{"compound": "Cr3RuN", "space_group": "Pm-3m", "method": "r2SCAN", "average volume per atom [Å³ per atom]": 11.8}